[EAM (force field)] trigonal Ni2Ag3Cu11 (space group P3m1): C44 = 23.02 GPa